DFT results

HSE06 hybrid DFT run on NaTlIn2Cl4 [P2/m] finished: theoretical minimum direct band gap = 2.177 eV